r2SCAN+rVV10 gives the (110) surface of MnCo5Ga4 (P4/mmm) (8.0 Å film) (remark: doubtful) a work function of 4.85 eV.
PBEsol predicts that a (100) surface slab of BaRh<sub>2</sub>GeP (≈8-Å-thick layer) has a work function of 3.90 eV.
r2SCAN gives a (110) slab of Y<sub>2</sub>ScZn (#99) (slab thickness = 9.7 Å) a work function of 3.08 eV.
SG4 predicts that a (101) slab of HfNb<sub>2</sub>Si<sub>2</sub> (#127) (slab thickness = 10.8 Å) has a work function of 3.67 eV.
LDA predicts that Si substituting for Bi in a sheet of SrBiSe2F (1 in 4) (remark: doubtful) has a work function of 4.63 eV.
PBEsol predicts that a (110) slab of ScNiCu (#107) (slab thickness = 4.5 Å) has a work function of 3.25 eV.
r2SCAN+D3(BJ) gives a (100) slab of HfPtPd<sub>2</sub> (#139) (slab thickness = 4.0 Å) a work function of 4.47 eV.
PBEsol gives a (001) slab of Co<sub>2</sub>Pt<sub>2</sub>Cu<sub>3</sub> (#12) (slab thickness = 11.9 Å) a work function of 4.55 eV.